First-principles data

| compound | symmetry | method | wavenumber of the lowest-lying optical phonon at the Brillouin zone centre (negative if imaginary) [cm-1] |
|---|---|---|---|
| K$_{2}$MoOF$_{5}$ | I4mm, tetragonal | PET-OMat-S (machine-learned potential) | -63.31 |